Calculated properties

When InSb (100) on ScN (100) is calculated with r²SCAN+rVV10, the work of separation is 0.790 J/m², the shortest distance across is 2.26 Å and the interface dipole is 1.02 eV.
When C2/m Nb2Se(001) on R-3c Al2O3(01-12) is calculated with r²SCAN+rVV10, the shortest distance across is 2.26 Å and the interface dipole is 0.0976 eV.